Compound	Space group	Case	Method	Remark	E_sol relative to the pure solute element [eV]
CoPd	Cmcm, no. 63	single zirconium impurity atom	DFT (r2SCAN)	it replaces Co; with a chemical potential of 0.0 eV for the replaced atom	-1.43
ThSi2-type yttrium disilicide	-	single hafnium impurity atom	DFT (r2SCAN)	it replaces Y; with a chemical potential of -1.93 eV for the replaced atom	-0.23
Sc4GeS2	Cmcm, no. 63	single arsenic impurity atom	DFT (r2SCAN)	it replaces Ge; with a chemical potential of -2.45 eV for the replaced atom	-3.49